Simulation summary

Compound	Symmetry	Case	Functional	Result
PtCu2Y2SrBa2O10	C2/m, #12	temperature: 300	Boltzmann equation in PET-OMat, on a structure that the potential relaxed and DFT didn't	mean width of the phonons, as a share of their frequency, at 300 K by the Boltzmann equation in a learned potential 2.71 %; share of the lattice thermal conductivity that is tunnelling between modes at 300 K by the Boltzmann equation in a learned potential 14.45 %; share of the heat-carrying phonons' scattering that is by four-phonon collisions at 300 K by the Boltzmann equation in a learned potential 5.7 %; free path beyond which half of the heat is carried at 300 K by the Boltzmann equation in a learned potential 10.0 nm
Ni2GeO4	Fd-3m, #227	temperature: 300	Boltzmann equation in PET-OMat, on a structure that the potential relaxed and DFT didn't	mean width of the phonons, as a share of their frequency, at 300 K by the Boltzmann equation in a learned potential 1.00 %; share of the lattice thermal conductivity that is tunnelling between modes at 300 K by the Boltzmann equation in a learned potential 2.00 %; share of the heat-carrying phonons' scattering that is by four-phonon collisions at 300 K by the Boltzmann equation in a learned potential 3.0 %; free path beyond which half of the heat is carried at 300 K by the Boltzmann equation in a learned potential 122.1 nm
NiZnMg30O32	P4/mmm, #123	temperature: 300	Boltzmann equation in PET-OMat, on a structure that the potential relaxed and DFT didn't	mean width of the phonons, as a share of their frequency, at 300 K by the Boltzmann equation in a learned potential 0.95 %; share of the heat-carrying phonons' scattering that is by four-phonon collisions at 300 K by the Boltzmann equation in a learned potential 3.7 %; free path beyond which half of the heat is carried at 300 K by the Boltzmann equation in a learned potential 211.0 nm
VMg4O5	I4/m, #87	temperature: 300	Boltzmann equation in PET-OMat, on a structure that the potential relaxed and DFT didn't	mean width of the phonons, as a share of their frequency, at 300 K by the Boltzmann equation in a learned potential 0.96 %; share of the lattice thermal conductivity that is tunnelling between modes at 300 K by the Boltzmann equation in a learned potential 2.74 %; share of the heat-carrying phonons' scattering that is by four-phonon collisions at 300 K by the Boltzmann equation in a learned potential 7.2 %; free path beyond which half of the heat is carried at 300 K by the Boltzmann equation in a learned potential 41.4 nm